Compound, System, Method, Remark, Result
"amorphous mixed oxide of indium, gallium and zinc in the atomic proportions 3:2:1", "O atom (bonded to 4 In at 2.09 to 2.40 Å), defect-free, quenched sample 7", r²SCAN with semicore states, such values missed their lab check; a learned potential made the glass, C_Q(¹⁷O) -2.22 MHz
pristine aluminum (111) substrate, "O atom (bonded to 3 Al of the surface) of reacted H2O2 (split into H2O (on Al) and O (on Al)), coverage 0.91 per nm²", RPBE ΔSCF on r²SCAN+rVV10 geometries, "its lab check passed, but had no case like this; other products may be lower", "O 1s binding energy (referenced to the Fermi level, calibrated to one measured line) 530.95 eV"
amorphous oxide of Ga and Zn in the atomic ratio 1:5, "O atom (bonded to 4 Zn; 3.99 Å from the defect) at interstitial H (charge +1; as a hydroxyl; nearest metals Zn at 2.3 Å, Zn at 2.3 Å, Zn at 2.4 Å, Zn at 2.6 Å and Zn at 2.9 Å)", r²SCAN, "not checked against measurements; a learned potential made the glass; without the cell's charged background, about 0.2 eV higher per unit of positive charge; with the core hole its sign may differ", initial-state oxygen 1s core-electron binding energy minus its mean value in the film without defects 0.24 eV; initial-state O 1s core-level shift (CLS) from the same atom's binding energy in the pristine structure 0.33 eV
"SiH₃Cl* dissociation to SiH₂Cl* and H* on CH₃-precovered (10.3 nm⁻²), Si-terminated C54-TiSi₂(111)", 1.36 nm² cell, harmonic transition-state theory on RPBE//rev-vdW-DF2, "the surface itself rearranges; the layer rearranges into a lower form than its reference; the layer has a lower arrangement that the search missed; counts from the reactant's rearranged layer; the top may be too high, as its layer is in a higher form than the reactant's; may include a further rebuilding of the surface; the barrier may be too low, as DFT didn't follow the whole path; the reactant is unbound in this method, so this means little", log10 k_f(200 °C) in s⁻¹ -21.6; log10 k_f(300 °C) in s⁻¹ -16.0; log10 k_f(400 °C) in s⁻¹ -12.1